Benchmark for PbTiO3 (Pm-3m)

Lattice constant a: calculated: LDA 3.882 Å | expt.: 3.97 Å (cubic); 3.96 Å (cubic perovskite); 3.964 Å (cubic perovskite, cubic phase)